Simulation summary

Ru(C2H5)Cp adsorbed on Ru(10-15)
functional: rev-vdW-DF2
remark: this method missed its lab check
formation energy (against Ru(s), CH4(g) and H2(g)): 4.54 eV

non-crystalline SiO2 with 4.1 surface OH groups per square nanometer, reaction [C4H9O3P]H* + Hf(MeCp)2Me(OMe) → [C4H9O3P]Hf(MeCp)2(OMe)* + CH4 (Hf(MeCp)2Me(OMe) = methoxo(methyl)bis(methylcyclopentadienyl)hafnium) at a full inhibitor layer of butylphosphonic acid (bound by BuPO3H2 + OH* → PC4H10O3* + H2O; 3.4 per nm²), 1.45 nm² cell
functional: rev-vdW-DF2//r²SCAN+rVV10
remark: not checked against measurements; one patch of a glass that a learned potential made; the slab has a lower form; the top may be a constrained point on the way into the layer
transition-state energy (relative to the separated reactants): 0.66 eV

the transition state of the gas-phase ligand exchange MoCl4 + Zn(C2H5)2 → Mo(C2H5)Cl3 + Zn(C2H5)Cl, triplet path
functional: ωB97X-D3(BJ)
Zn-Cl distance (forming bond): 2.34 Å
Zn-Cl Mayer bond order (forming bond): 0.53

the reaction Cu(CH3CH(CH3)NC(CH3)NC(CH3)CH3)* → Cu* + CH3CH(CH3)NC(CH3)NC(CH3)CH3* on Cu(111)
functional: harmonic transition-state theory on optB88-vdW//rev-vdW-DF2
remark: the same calculation in rev-vdW-DF2 missed its lab check on barriers
log10 of the forward rate constant in s⁻¹ (200 °C): -1.4
log10 of the forward rate constant in s⁻¹ (300 °C): 0.6
log10 of the forward rate constant in s⁻¹ (400 °C): 2.1
log10 of the backward rate constant in s⁻¹ (300 °C, per site at unit coverages): 10.3

cyclo[CH(SiH3)CHCHCHCH] adsorbed on Co/Si-terminated CoSi(100)
functional: detailed balance with unit sticking on optB88-vdW//rev-vdW-DF2
remark: the same calculation in rev-vdW-DF2 missed its lab check on binding energies; some starts fell apart, so it may be short-lived
log10 of the desorption rate constant in s⁻¹ (200 °C): -2.5
log10 of the desorption rate constant in s⁻¹ (300 °C): 1.1
log10 of the desorption rate constant in s⁻¹ (400 °C): 3.7

the reaction NH2NH* → NH2N* + H* on Rh(111)
functional: harmonic transition-state theory on RPBE//rev-vdW-DF2
log10 of the forward rate constant in s⁻¹ (200 °C): 1.9
log10 of the forward rate constant in s⁻¹ (300 °C): 4.0
log10 of the forward rate constant in s⁻¹ (400 °C): 5.4
log10 of the backward rate constant in s⁻¹ (300 °C, per site at unit coverages): 0.3

the reaction Sc(CH3)Cl2* → ScCl2* + CH3* on Al/Sc-terminated Al3Sc(111)
functional: rev-vdW-DF2
Sc-C distance in the transition state (breaking bond): 2.84 Å
magnitude of the transition state's imaginary frequency (rigid slab): 136 cm-1
net Bader charge on the adsorbate in the transition state: -0.65 e
zero-point correction to the forward barrier: -0.03 eV

the second transition state in the aqueous cleavage of the Si-Si bond of SiH(OH)-SiH2 in the ring SiH(OH)(SiH2)4 (a cluster model of amorphous silicon) by OH⁻, 3 further explicit waters, etchant at 1 mol/L, direct path with no adduct; at this point: H transfer
functional: ωB97M-V/SMD//B3LYP-D4
intrinsic atomic orbital charge on the central Si: 1.23 e
intrinsic atomic orbital charge on the leaving Si: -0.09 e

4H-SiC, V_Si-H_i, 4H polytype, charge -2, C1 but nearly Cs symmetry, local vibrational mode: the 2nd highest of 3, a bend or wag of H across its bond to C
functional: r²SCAN
share of the mode's kinetic energy (on the defect's H): 0.76
share of the mode's kinetic energy (on a C 1.10 Å from the defect's H): 0.18
angle of the motion from the c axis (for the defect's H): 59 degrees

proton dissociation step [InCl(H2O)5]^2+ <=> [InCl(OH)(H2O)4]^+ + H^+ in water
functional: ωB97M-V/SMD//B3LYP-D4 with 12 explicit outer waters plus a DLPNO-CCSD(T) correction found without them
remark: the same calculation in ωB97M-V/SMD missed its lab check; the method's mean absolute error on like measurements is 1.9 log units
pKa at 25 °C: 3.7

2H-MoS2:Nb (P63/mmc, 12.5% Mo-site substitution, [Nb] = 2.3×10²¹ cm⁻³), bulk layered crystal, periodic array of neutral dopants, at the undoped r2SCAN+rVV10 lattice
functional: r²SCAN on r²SCAN+rVV10 geometries
remark: the same calculation in HSE06 missed its lab check
change from spin-orbit coupling in the optical effective mass (undoped host with as many holes in rigid bands): 0.0 %

amorphous In-Ga oxide (In:Ga = 1:5), O atom (bonded to 3 Ga; 3.74 Å from the defect) at an O vacancy holding one H (charge +1; as H on metal; the missing O was bonded to 3 Ga; nearest metals Ga at 1.8 Å, Ga at 1.8 Å, Ga at 2.2 Å, Ga at 3.5 Å and Ga at 3.9 Å)
functional: LAK on r²SCAN geometries
remark: such values missed their lab check; a learned potential made the glass
quadrupole coupling C_Q of ¹⁷O: 4.54 MHz

non-crystalline Al2O3 with 7.2 surface OH groups per square nanometer, inhibitor layer of (dimethylamino)dimethyl(octyl)silane (bound by SiMe2(nOct)(NMe2) + H* → SiC10H23* + C2H7N), 1.11 nm² cell
functional: ωB97M-V//r²SCAN+rVV10
remark: r2SCAN+rVV10 missed its lab check on layers' densities and losses; one patch of a glass that a learned potential made; the slab has a lower form
saturation coverage (until sites run out or further molecules gain over 0.8 eV less than the first): 2.7 molecules per nm²

In-substituted wurtzite AlN (16.7% cation-site substitution), (0001) film at -3% biaxial strain, one quasi-random Al40In8N48 cell
functional: r²SCAN
remark: the same calculation in r2SCAN+rVV10 missed its lab check
electromechanical coupling kt²: 2.1 %

defective SrHfO3 in the perovskite structure with 1 O vacancy and 2 Hf-site Sc per 8 f.u., lowest arrangement found, stress-free, space group Pm
functional: r²SCAN+rVV10
remark: not checked against measurements
effective coordination number of Hf: 6
largest displacement of Hf from its ideal site: 0.04 Å
mean bond length of Sc: 2.030 Å
shortest bond of Sc: 1.928 Å
effective coordination number of Sc: 4.9
largest displacement of Sc from its ideal site: 0.15 Å

amorphous Si4O5N2 network, one H2 molecule, at one cell's bottleneck, in a ring of 7 Si, 3 N and 4 O atoms, centred 2.16 Å from the nearest atom of the undisturbed glass, closest contact H to O 2.17 Å, at the transition state
functional: r²SCAN+rVV10
remark: a learned potential made the glass; the top is approximate, as no saddle converged
harmonic wavenumber of the guest with the glass held still (highest mode): 4490 cm-1
harmonic wavenumber of the guest with the glass held still (2nd highest mode): 870 cm-1
harmonic wavenumber of the guest with the glass held still (3rd highest mode): 640 cm-1
harmonic wavenumber of the guest with the glass held still (4th highest mode): 550 cm-1
harmonic wavenumber of the guest with the glass held still (5th highest mode): 310 cm-1